At the TASK level, interstitial oxygen near the interface between SiO$_2$ and Si(001) (1.3 Å into the Si from interface 1, bonded to 2 Si at charge 0) (remark: one site in one model; shallow levels aren't counted; the defect moves or rebonds away from this site) shows a thermodynamically stable charge state across the entire band gap of Si of 0.00 e.
According to HSE06, an O vacancy with added 2 H near the interface of HfO2/SiO2 on Si(001) (0.1 Å into the amorphous SiO2 from interface 1, the upper (001) face of Si against SiO2) (remark: one site in one model; shallow levels aren't counted) has a thermodynamically stable charge state across the entire band gap of Si of 0.00 e.